{"compound": "tetragonal LaRh2Zn4", "space_group": "I4/mmm, No. 139", "method": "r²SCAN", "net magnetic moment μ [Bohr magnetons per atom]": 0.0}
{"compound": "CaMnCl4", "space_group": "I41/a", "method": "r2SCAN+U+rVV10", "net magnetic moment μ [Bohr magnetons per atom]": 0.0}